DFT results

The adsorbed product of the step O-H* + YCp3 → O-Y(C5H5)2* + CpH on (101) face of alpha-cristobalite SiO$_2$ carrying 4.9 hydroxyls per square nanometre as single silanols (0.61 nm⁻² coverage) was studied in r2SCAN on r2SCAN+rVV10 geometries (remark: the product may have lower forms), where its vacuum level with the adsorbate relative to that of the adsorbate-free surface equals -0.03 eV.

Within r2SCAN on r2SCAN+rVV10 geometries, adsorbed atomic S on Al$_2$O$_3$(0001) (α phase, clean surface) (0.73 nm⁻² coverage) is found to have a vacuum level with the adsorbate relative to that of the adsorbate-free surface of 0.13 eV.

Within r2SCAN on r2SCAN+rVV10 geometries, reacted Cl2 (split into Cl (on In) and Cl (on As)) on bare In$_{0.5}$Ga$_{0.5}$As(110) surface (0.69 nm⁻² coverage) (remark: the alloy is an ordered stand-in; other products may be lower) is found to have a vacuum level with the adsorbate relative to that of the adsorbate-free surface of 0.49 eV.

Within r2SCAN on r2SCAN+rVV10 geometries, reacted AlMe2Cl (split into CH3AlCl (on Si) and CH3 (on Si)) on clean Si(111)(2×2), adatom–rest-atom model (0.65 nm⁻² coverage) (remark: the real surface's full reconstruction is left out; other products may be lower) is found to have a vacuum level with the adsorbate relative to that of the adsorbate-free surface of -0.42 eV.

Intact adsorbed TiCl4 on F-covered AlN(0001) (3 F per 4 topmost Al) (1.00 nm⁻² coverage) was studied in r2SCAN on r2SCAN+rVV10 geometries (remark: the slab has an unscreened polarization field; a bond of the surface opens), where its vacuum level with the adsorbate relative to that of the adsorbate-free surface equals 0.40 eV.

Adsorbed atomic O on (0001)-oriented β-Si$_3$N$_4$ with surface concentrations of 6.0 × 10¹⁴ OH/cm² and 6.0 × 10¹⁴ NH/cm² (0.67 nm⁻² coverage) was studied in r2SCAN on r2SCAN+rVV10 geometries (remark: the surface is metastable, as it has a lower form; a bond of the surface opens), where its vacuum level with the adsorbate relative to that of the adsorbate-free surface equals -0.25 eV.

Within r2SCAN on r2SCAN+rVV10 geometries, the adsorbed product of the step O-ZnEt* + H2O → O-Zn(OH)* + C2H6 (earlier: ZnEt2 binds at O-H and loses Et as C2H6) on hydroxyl-terminated beta-Ga$_2$O$_3$ (010) surface carrying 5.8 OH/nm² at terminal sites and 5.8 OH/nm² at bridging sites (0.73 nm⁻² coverage) (remark: the product may have lower forms) is found to have a vacuum level with the adsorbate relative to that of the adsorbate-free surface of -0.44 eV.

The adsorbed product of the step O-H* + Ga(NMe2)3 → O-Ga(NMe2)2* + HNMe2 on hydroxyl-terminated wurtzite ZnO(0001) with bridging OH at a surface density of 5.6 nm⁻² (0.92 nm⁻² coverage) was studied in r2SCAN on r2SCAN+rVV10 geometries (remark: the slab has an unscreened polarization field; the product may have lower forms), where its vacuum level with the adsorbate relative to that of the adsorbate-free surface equals 1.40 eV.

Reacted SiH3(NiPr2) (split into C6H16NSi (on Cu and O) and H (on Cu)) on bare Cu$_2$O(111) surface (0.81 nm⁻² coverage) was studied in r2SCAN on r2SCAN+rVV10 geometries (remark: another termination may be more stable; the surface is metastable, as it has a lower form; includes a rearrangement of the slab; other products may be lower), where its vacuum level with the adsorbate relative to that of the adsorbate-free surface equals -1.19 eV.

Intact adsorbed H2O2 on a-HfO$_2$ (6.7 F/nm²) (0.84 nm⁻² coverage) was studied in r2SCAN on r2SCAN+rVV10 geometries (remark: one small patch, and a learned potential made the glass; the surface is metastable, as it has a lower form; a bond of the surface opens), where its vacuum level with the adsorbate relative to that of the adsorbate-free surface equals -0.44 eV.

The adsorbed product of the step O-H* + O-Ti(NMe2)3* → (O)2Ti(NMe2)2* + HNMe2 (earlier: Ti(NMe2)4 binds at O-H and loses NMe2 as HNMe2) on (0001) face of hexagonal-phase La$_2$O$_3$ after hydroxylation, with OH at an areal density of 10.0 nm⁻² (0.83 nm⁻² coverage) was studied in r2SCAN on r2SCAN+rVV10 geometries (remark: one of several forms of this termination; the surface is metastable, as it has a lower form; the product may have lower forms), where its vacuum level with the adsorbate relative to that of the adsorbate-free surface equals 0.24 eV.

Intact adsorbed Hf(NMe2)4 on p(2×2) asymmetric-dimer reconstruction of clean Ge(100) (0.78 nm⁻² coverage) was studied in r2SCAN on r2SCAN+rVV10 geometries, where its vacuum level with the adsorbate relative to that of the adsorbate-free surface equals -1.28 eV.

Within r2SCAN on r2SCAN+rVV10 geometries, reacted NF3 (split into FN (on Ge and Si), F (on Si) and F (on Ge)) on bare Si0.5Ge0.5(100), with buckled dimers (p(2×2)) (coverage 0.82 per nm²) (remark: one random arrangement of the alloy; other products may be lower) is found to have a vacuum level with the adsorbate relative to that of the adsorbate-free surface of 0.59 eV.

Within r2SCAN on r2SCAN+rVV10 geometries, intact adsorbed EtI on hydroxylated ($\bar{1}$11) surface of monoclinic ZrO$_2$ with 4.5 bridging OH groups per nm² (0.75 nm⁻² coverage) is found to have a vacuum level with the adsorbate relative to that of the adsorbate-free surface of -0.34 eV.